| Crystal | System | Theory | Remark | Segregation energy from the same sort of site in bulk CoSi2 (negative if bound) (most stable site) [eV] |
|---|---|---|---|---|
| Zn substituting for Co at the Σ11 (113)[1-10] symmetric tilt grain boundary in fluorite CoSi2 | 1.07 solute atoms per nm² | r2SCAN meta-GGA | not checked against measurements | -0.35 |